Calculated properties

With revPBE, we obtain for hexagonal zirconium(III) nitride (space group P6_3/mmc) (+2.25% biaxial strain in the (10-10) plane) a D(E) averaged from about 0.2 eV below to about 0.2 eV above E_F of 0.303 states/eV per atom. With DFT (PBE), we obtain for tetragonal InCuF2Cl2 (space group P4mm) (on the lattice of LuCuF2Cl2) a D(E) averaged from about 0.2 eV below to about 0.2 eV above E_F of 0.239 states/eV per atom. With DFT (PBE), we obtain for trigonal Fe2Ni (space group P-3m1) (+1.5% biaxial strain in the (10-10) plane, other dimensions held) a D(E) averaged from about 0.2 eV below to about 0.2 eV above E_F of 1.216 states/eV per atom, an avg. Fermi velocity v_F of 2.667 10⁵ m/s, a spin polarisation of the electronic states near the Fermi level of -58.92 % and a largest atomic spin magnetic moment of 2.492 μ_B. Calculations on tetragonal NiCuAl2 (space group P4/mmm) (-4.5% biaxial strain in the (110) plane) with r2SCAN meta-GGA yield a D(E) averaged from about 0.2 eV below to about 0.2 eV above E_F of 0.231 states/eV per atom and an avg. Fermi velocity v_F of 9.153 10⁵ m/s. With DFT (PBEsol), we obtain for hexagonal MoNbSe4 (space group P-6m2) (at 6 GPa) a D(E) averaged from about 0.2 eV below to about 0.2 eV above E_F of 0.426 states/eV per atom. Calculations on Nb2CrB2 (space group P4/mbm) with DFT (PBE) yield a D(E) averaged from about 0.2 eV below to about 0.2 eV above E_F of 0.358 states/eV per atom. Calculations on Zr3Nb3SnSb (space group R3) (+3.38% shear strain between [1-100] and [0001]) with DFT (PBEsol) yield a D(E) averaged from about 0.2 eV below to about 0.2 eV above E_F of 1.321 states/eV per atom, an E_strain of 2.863 meV atom⁻¹ and a tangential stress of 1.626 GPa. Calculations on cubic CaCNi3 (space group Pm-3m) with WC yield a D(E) averaged from about 0.2 eV below to about 0.2 eV above E_F of 1.021 states/eV per atom and a largest atomic spin magnetic moment of 0.000 μ_B.